Simulation summary

1. diffusion of the pair of substitutional Cl and a vacancy on Al sites along the Σ5 (310)[001] symmetric tilt grain boundary in CsCl-type IrAl: PBEsol (remark: not checked against measurements) migration barrier (along [001]) 2.14 eV, migration barrier (along [1-30]) 5.60 eV, migration barrier in the easiest direction minus the bulk's -0.18 eV, migration barrier in the easiest direction minus the bulk's, plus the segregation energy -2.42 eV
2. β-Ga₂O₃ (space group C2/m, monoclinic), Fe_Ga-Hf_Ga pair, charge +1, spin 5/2, on the Ga site with 6 O at a mean 2.00 Å and the Ga site with 6 O at a mean 2.00 Å, about C1 symmetry, nucleus: O with 1 Ga at 1.85 Å, 1 Fe at 2.01 Å and 1 Hf at 2.01 Å, 2.01 Å from the atom with the most spin: r²SCAN on HSE06 geometries quadrupole coupling eQVzz/h of ¹⁷O -3.57 MHz, net spin on the atom (in its Voronoi cell) 0.116 electrons
3. rutile TiO2 (space group P42/mnm), Al on Ti's site next to Mg on Ti's site, charge 0, spin 1/2, about C1 symmetry, nucleus: O with 1 O at 1.33 Å, 1 Al at 1.94 Å, 1 Mg at 2.29 Å and 1 Ti at 2.63 Å, 1.33 Å from the atom with the most spin: DD-PBE0 on HSE06 geometries (remark: a lower, rearranged state exists) isotropic ¹⁷O hyperfine coupling a -31.0 MHz, axial ¹⁷O hyperfine coupling b (A∥ = a + 2b) -74.7 MHz, net spin on the atom (in its Voronoi cell) 0.416 electrons
4. α-In₂Se₃-type AlGaSe₃ QL, atomic order Se-Al-Se-Ga-Se (bottom first), the polar form is the one with its fourfold metal below, in a form with sixfold metals and the middle anion off-centre, on the polar form's lattice: PBEsol (remark: not checked against measurements) energy relative to the polar form -88.91 meV per 5-atom cell
5. bare Si0.5Ge0.5(100), with buckled dimers (p(2×2)), Zn atom (bonded to 2 C, and to Ge of the surface) of intact adsorbed ZnEt2, coverage 0.82 per nm²: PBEsol ΔSCF on r²SCAN+rVV10 geometries (remark: its lab check passed, but had no case like this; one random arrangement of the alloy; its calibration, in a metal, may not carry over; at best metastable, as a reacted form is lower) core-level Zn 2p3/2 binding energy (from the vacuum level of the adsorbate-free surface, calibrated to one measured line) 1026.19 eV
6. amorphous InGaZnO4 with 6.9 OH per nm², band of the skeletal bend at N bonded to two C and Si (mixed with the torsion of CH3 bonded to C; skeletal bend at CH2 bonded to C and N; the 3rd highest in wavenumber of 3 such; one mode per cell) at the reacting site before the step O-SiH2(NEt2)* + H2O → O-SiH2(OH)* + HNEt2 (earlier: SiH2(NEt2)2 binds at O-H and loses NEt2 as HNEt2), 1.2 nm² cell: r²SCAN+rVV10 (remark: not checked against measurements; one small patch, and a learned potential made the glass) infrared intensity (per cell, field normal to the surface) 0.0 km/mol
7. MgZnO₂:Al (space group Pmc2₁) with Al substituting 12.5% of Zn, [Al_Zn] = 2.6×10²¹ cm⁻³, ordered alloy, periodic array of neutral dopants, at the undoped r2SCAN lattice, no spin-orbit coupling: TASK on r²SCAN geometries (remark: the same calculation in HSE06 missed its lab check) theoretical change in the band gap on doping (between the host-like band edges) -0.101 eV
8. reaction Ir(C2H4)2(acac)* → Ir(C2H4)(acac)* + C2H4* on Ir(211) precovered with 7.7 O per nm², 1.82 nm² cell, acac: acetylacetonate: optB88-vdW//rev-vdW-DF2 (remark: the same calculation in rev-vdW-DF2 missed its lab check on clean surfaces' barriers; DFT didn't follow the whole path) activation barrier from the adsorbed reactant 0.91 eV, energy of the transition state relative to the gas-phase reactant -1.51 eV
9. MgZn₃Se₄ (space group P4̄3m, cubic), point defect Asᵢ, an ordered alloy: DD-RSH-CAM (remark: a lower state may be missing; this method missed its lab check) transition level above valence band (+1/-1) 2.13 eV, transition level below conduction band (+1/-1) 1.24 eV
10. reaction Ni(tmeda)* → Ni(CH3N(CH2)CH2CH2N(CH3)CH3)* + H* on Al-terminated Ni2Al3(10-11), tmeda: tetramethylethylenediamine: rev-vdW-DF2 C-H distance in the transition state (breaking bond) 1.56 Å, magnitude of the transition state's imaginary frequency (rigid slab) 1329 cm-1, net Bader charge on the adsorbate in the transition state -2.03 e, zero-point correction to the forward barrier -0.21 eV
11. ZrS₂-supported PtSSe layer (Se-Pt-S bottom to top) in AbC CbA registry, sites lettered from the bottom, anions in capitals, strained to a common lattice: HSE06-D3(BJ) on r²SCAN+rVV10 geometries (remark: not checked against measurements) electrostatic potential step (vacuum above minus below) -632.8 mV
12. wurtzite GaN (space group P6₃mc, hexagonal), point defect Wᵢ, charge +1, spin 1/2, about Cs symmetry, nucleus: Ga with 4 N at 1.89 to 1.98 Å and 1 W at 2.71 Å, 2.71 Å from the atom with the most spin: HSE06 (remark: the isotropic part lacks core polarization) principal ⁶⁹Ga hyperfine value (smallest in size) -13.3 MHz, principal ⁶⁹Ga hyperfine value (middle in size) -18.5 MHz, principal ⁶⁹Ga hyperfine value (largest in size) -22.2 MHz